First-principles data

TASK run on In on Hf's site near the interface of amorphous HfO2 on amorphous In3GaZn2O8, 2.1 Å into the amorphous HfO2 from interface 1, at a site bonded to 8 O (remark: one site in one model; shallow levels aren't counted) finished: charge state stable throughout the band gap of amorphous In3GaZn2O8 = -1 e
rev-vdW-DF2 run on SiH3SiH2 adsorbed on Si-terminated NbSi2(10-12) precovered with 7.8 CH3O per nm², 1.53 nm² cell (remark: the surface itself rearranges; an adsorbed state may be short-lived) finished: q_Bader(ads) = -0.42 e, adsorbate-induced work function change = 0.60 eV, highest harmonic vibrational frequency of the adsorbate = 2122 cm^-1
r²SCAN+rVV10//rev-vdW-DF2 run on elementary reaction SiCl2CH3* → CH3* + SiCl2* on the Sc–Si termination of ScSi(010) (indices for a cell with c < a < b) (remark: not checked against measurements) finished: ΔE_rxn (species adsorbed separately) = 0.26 eV
G0W0@ωB97X-D3(BJ)//ωB97X-D3(BJ) run on gaseous TiCl3(NHtBu), name: (tert-butylamido)trichlorotitanium (remark: not checked against measurements) finished: binding energy of occupied level 13, counted from the highest, with levels of like energy grouped = 14.8 eV, binding energy of occupied level 14, counted from the highest, with levels of like energy grouped = 15.8 eV, binding energy of occupied level 15, counted from the highest, with levels of like energy grouped = 16.0 eV, binding energy of occupied level 16, counted from the highest, with levels of like energy grouped = 16.7 eV, binding energy of occupied level 17, counted from the highest, with levels of like energy grouped = 19.1 eV, binding energy of occupied level 18, counted from the highest, with levels of like energy grouped = 22.9 eV
PBEsol on r²SCAN+rVV10 geometries run on Si_Hf + V_O complex at the (100)-plane 180° domain wall in Pca2₁ orthorhombic Hf0.5Zr0.5O2, with the tetragonal pattern reversed and the polar layers in register, cations ordered in planes that alternate along c, charge 0, defect at (0, 0, 0) and (0.25, -0.25, 0.25) of the non-polar parent's cell, 3-fold O site, one defect per 51 Å² of wall (remark: not checked against measurements; the defect partly reverses its neighbours) finished: magnitude of ΔE between the domains on either side of the wall = 0.025 eV
RPBE on r²SCAN geometries run on Hf in P6_3/mmc, Sn impurity (remark: the same calculation in r2SCAN missed its lab check on differences between solutes) finished: equilibrium activation energy for diffusion by the vacancy mechanism, relative to its most stable site = 3.05 eV
r²SCAN+rVV10 run on β-Si3N4(0001) with 6.0 NH2 and 6.0 NH per nm², N atom (in C4H13N2Si; bonded to 2 H and Si; accepting an H bond from N) of the adsorbed product of the step N-SiH2(NHtBu)* + NH2 → N-SiH(NH2)(NHtBu)* + H (earlier: SiH2(NHtBu)2 binds at N-H and loses NHtBu as tBuNH2), coverage 0.67 per nm² (remark: the product may have lower forms) finished: N-H bond distance = 1.01 Å, N-Si bond distance = 1.74 Å, H-to-acceptor distance in the hydrogen bond received from nitrogen = 2.34 Å, perpendicular height above the outermost heavy atom of the adsorbate-free substrate = 2.2 Å
HSE06 run on Si dangling bond (backed by two O and one Si) with P in place of the Si near the interface of SiO2 on Si(111), 1.4 Å into the amorphous SiO2 from interface 1 (remark: one site in one model; shallow levels aren't counted) finished: stable charge state throughout the Si band gap = 0.00 e
G0W0@ωB97X-D3(BJ)//ωB97X-D3(BJ) run on gaseous PhCOOH, name: benzoic acid finished: binding energy of occupied level 13, counted from the highest, with levels of like energy grouped = 17.0 eV, binding energy of occupied level 14, counted from the highest, with levels of like energy grouped = 17.9 eV, binding energy of occupied level 15, counted from the highest, with levels of like energy grouped = 19.5 eV
r2SCAN run on RuTi intermetallic in Pm-3m, tantalum diffusing by the vacancy mechanism, starting from Ta on Ru's site and a vacancy of Ru, whose lowest pair has Ta moved to Ti's site (remark: this method missed its lab check; an upper bound) finished: activation energy of diffusion at a fixed vacancy concentration = 4.16 eV
LAK on r²SCAN geometries run on amorphous InGaZnO_x (In/Ga/Zn molar ratio 4/2/3), In atom (bonded to 6 O; 3.61 Å from the defect) at an O vacancy holding one H (charge -1; as H on metal; the missing O was bonded to 2 In and 1 Ga; nearest metals In at 1.8 Å, In at 1.8 Å, Ga at 2.1 Å, In at 3.1 Å and Ga at 3.2 Å) (remark: such values missed their lab check, which had only other elements; a learned potential made the glass; it may ionize in a larger cell; metals trap two of the electrons, and in HSE06 such forms are almost never as stable as charge +1) finished: ¹¹⁵In quadrupolar coupling constant C_Q = 220 MHz
RPBE//rev-vdW-DF2 run on elementary step cyclo[C(O)CCH2CH2CHCCH2CH2]* → cyclo[C(O)CCHCH2CHCCH2CH2]* + H* on the Pt(111) surface finished: activation energy from the adsorbed reactant = 0.58 eV
RPBE//r²SCAN+rVV10 run on bare amorphous Al2O3, etch step *AlF2 + HF(g) → *AlF2-F + H (on 1 O), where F is shared with Al (HF splitting its H-F bond; once the site has reacted with 2 HF), at a site with one Al that starts bonded to F at 1.67, F at 1.75, O at 1.87, O at 1.89 and O at 1.94 Å, 1.11 nm² cell (remark: not checked against measurements; one patch of a glass that a learned potential made; other bonds change too; the product isn't quite the equation's) finished: relative energy of the product (separated reactants = 0) = -0.64 eV
r2SCAN run on amorphous In-Zn oxide (In:Zn = 1:1), Zn atom (bonded to 4 O; to 5 O without the defect; 3.11 Å from the defect) at interstitial H (charge -1; as a hydroxyl; nearest metals In at 2.5 Å, In at 2.5 Å, In at 2.7 Å, Zn at 2.8 Å and In at 2.9 Å) (remark: not checked against measurements; a learned potential made the glass; it may ionize in a larger cell; metals trap two of the electrons, and in HSE06 such forms are almost never as stable as charge +1; without the cell's charged background, about 0.2 eV higher per unit of positive charge; with the core hole its sign may differ) finished: Zn 1s binding energy shift without final-state effects, relative to the Zn average in the defect-free film = -0.02 eV, ΔE_B(Zn 1s, initial state) with respect to the same site in the defect-free cell = 0.24 eV
HSE06 run on As dangling bond (backed by two Ga and one Al) with added NH2 near the interface of Al2O3 on As-terminated GaAs(001), 1.0 Å into the GaAs from interface 2, the lower As-terminated (001) face of GaAs against Al2O3 (remark: one site in one model; shallow levels aren't counted; a lower structure may be missing; the passivant also bonds to other atoms) finished: stable charge state across the GaAs band gap = 0.00 e
CCSD(T)//ωB97X-D3(BJ) run on gas-phase dissociative electron attachment e⁻ + SeMe(NiPr2) → Se(NiPr2) + CH3⁻ (remark: not checked against measurements) finished: thermochemical onset at 0 K = 2.07 eV
LDA run on wurtzite CaO with 4 Zn for Ca in 16 formula units, one quasi-random cell, stress-free (remark: not checked against measurements; the wurtzite cell's phonons weren't tested) finished: energy above the rock-salt phase = 125.4 meV per formula unit
ωB97M-V/C-PCM//B3LYP-D4 run on aqueous reaction Si(OH)F2-NHSiH3 + HF + HCl (Si–N cleavage, silicon nitride cluster model), 3 further explicit waters, etchant at 1 mol/L, its parts already together, an alternative to the lowest path found, associative path (remark: this method missed its lab check; rough, as a constrained structure stands in for a saddle; ωB97M-V's Si-N barriers are far below those from measured etch rates) finished: Gibbs energy of activation at 25 °C taken as the largest increase from the reactants or any preceding minimum = 46.9 kJ mol⁻¹
r2SCAN run on 4H-SiC, vanadium atom occupying a silicon lattice site neighboring a magnesium atom occupying a silicon lattice site, 4H polytype, charge -1, Cs symmetry, local vibrational mode: the 5th highest of 5, mostly of atoms other than the defect's Mg, in a phonon gap (remark: its lab check passed, but had no case like this; the structure may be metastable in r2SCAN) finished: mode frequency (harmonic) = 647 cm^-1, harmonic wavenumber ν̃ of the ²⁶Mg-labelled defect (²⁶Mg replacing ²⁴Mg) = 646 cm^-1
PBEsol on HSE06 geometries run on rutile GeO2, oxygen vacancy neighboring a nitrogen atom occupying an oxygen lattice site, charge 0, spin 1/2, about C2v symmetry, nucleus: Ge with 1 N at 1.88 Å and 5 O at 1.90 to 1.98 Å, 6.25 Å from the atom with the most spin (remark: this charge is never the stable one) finished: ⁷³Ge NQCC (eQV_zz/h) = -13.3 MHz, atomic spin population (Voronoi partitioning) = 0.024 electrons
r²SCAN on HSE06 geometries run on hafnium zirconium oxide HfZrO4 in Pc, oxygen self-interstitial neighboring a tungsten atom occupying a hafnium lattice site, polar orthorhombic phase, Hf and Zr in alternate (001) planes, charge -1, spin 1/2, about C1 symmetry, nucleus: W with 7 O at 1.85 to 2.24 Å, part of the defect and with the most spin (remark: transition-metal guests' couplings missed their lab check; the orbital term is left out, and may be large; the isotropic part lacks core polarization; in a test radical the isotropic part was over 25% off the all-electron value) finished: ¹⁸³W anisotropic HFCC (A∥ − A_iso)/2 = -29.7 MHz
transition-state theory on PBEsol run on single adatom of Ag at a step of type A (square microfacet) on Rh(111) (remark: the same calculation in r2SCAN+rVV10 missed its lab check on barriers) finished: hop frequency per pathway on the terrace at 25 °C = 3.9e+10 s⁻¹
HSE06 run on rutile SnO2, indium atom occupying a tin lattice site, charge 0, spin 1/2, about Cs symmetry, nucleus: O with 2 Sn at 2.15 to 2.17 Å and 1 In at 2.29 Å, with the most spin finished: ¹⁷O principal hyperfine coupling constant (smallest in magnitude) = 78.2 MHz, ¹⁷O A-tensor eigenvalue of intermediate magnitude = 79.6 MHz, ¹⁷O principal hyperfine coupling constant (largest in magnitude) = -313 MHz, A_iso^core(¹⁷O) = 112 MHz
r²SCAN molecular dynamics run on bare (100) face of Si with tilted dimers in p(2×2) periodicity, one impact of a neutral 25 eV Xe atom, incident along the normal, aimed at a point 0.1 Å from the highest Si atom, on a line that passes 0.10 Å from Si at the top and 1.82 Å from Si 1.4 Å below the top, slab at 0 K, at the moment of the greatest force on the projectile (remark: one trajectory, not a mean) finished: instantaneous force on the projectile = 12.6 eV/Å, projectile–Si nearest-neighbor distance = 2.06 Å, kinetic energy E_kin of the bombarding particle = 16.07 eV